Calculated properties

compound  symmetry  functional  result
Y3ScCu4Ge2Si2  Cmc2_1, no. 36  r2SCAN+rVV10  net magnetic moment μ 0.00 μB per atom
PbTa4O11  R32, no. 155  r2SCANh  net magnetic moment μ 0.00 μB per atom
HfNi3  Pm-3m, no. 221  r²SCAN  K_0 198 GPa
Ag2Ta2Se5  P2_1/c, no. 14  r2SCAN+rVV10  net magnetic moment μ 0.00 μB per atom
AlC3N5  Pmmn, no. 59  r2SCAN+rVV10  theoretical energy band gap 1.10 eV
ScSbF6  Pna2_1, no. 33  r2SCAN+rVV10  net magnetic moment μ 0.00 μB per atom
AlO(NO3)  Pca21  r2SCAN+rVV10  theoretical density 2.73 g/cc; E_hull (compound itself excluded from the hull) 37 meV/atom; E_coh 4.81 eV per atom
Zr2Rh3Si4  Cmce, no. 64  r²SCAN  net magnetic moment μ 0.00 μB per atom
Mg5SiP2  Cc  r2SCAN+rVV10  average volume per atom 21.6 A^3/atom
SrTa2H7  I4_1md, no. 109  a learned potential, on a structure that the potential relaxed and DFT didn't  V_MLIP (MLIP-relaxed geometry, not DFT-relaxed) 8.89 A^3/atom; E_f (MLIP energy and geometry, not DFT-relaxed) -0.289 eV per atom; energy relative to competing phases from a machine-learning potential, on a geometry optimized with the potential but not with DFT 35 meV/atom
double perovskite Nd2CoMnO6  -  r2SCAN+U  E_hull (compound itself excluded from the hull) -63 meV/atom
Ba4As2Te  I-42d, no. 122  r2SCAN+rVV10  K_0 33 GPa
K10MgSc8GeS20  P2/m, no. 10  r2SCANh  theoretical energy band gap 1.47 eV
MgMn2MoO6  R-3m, no. 166  r2SCAN+U  theoretical energy band gap 1.08 eV
Sr2Bi2O7(100) surface  Imma, no. 74  r²SCAN  surface formation energy 1.08 J m-2
FePd2Cd  P4/mmm, no. 123  r²SCAN  net magnetic moment μ 0.00 μB per atom
NiSnTe3  P3, no. 143  r2SCAN+rVV10  average volume per atom 27.3 A^3/atom
TlGeSe3  Aea2, no. 41  r²SCAN  average volume per atom 31.3 A^3/atom
ZnAuF3  P21/m  r²SCAN  theoretical density 7.65 g/cc; E_hull (compound itself excluded from the hull) 87 meV/atom; E_coh 3.29 eV per atom
brownmillerite Ca2Al2O5  -  the RPA on the bulk modulus (on r2SCAN's orbitals)  bulk modulus in the random-phase approximation 157 GPa
Ti4CO2  P-3m1, no. 164  r2SCAN+rVV10  theoretical density 5.15 g/cc; E_hull (compound itself excluded from the hull) 22 meV/atom; E_coh 6.73 eV per atom; Fermi-level density of states 0.36 per eV per atom
As5F3  P-3, no. 147  HSE06+D3  HSE06 bulk modulus 17 GPa; HSE06 shear modulus G 11 GPa; HSE06 Young's modulus 27 GPa
Cu3Mg4Fe3Sb2O15  P-62m, no. 189  r2SCAN+U  enthalpy of formation -1.92 eV per atom
Ru3Ge7  Im-3m, no. 229  r²SCAN  theoretical energy band gap 0.00 eV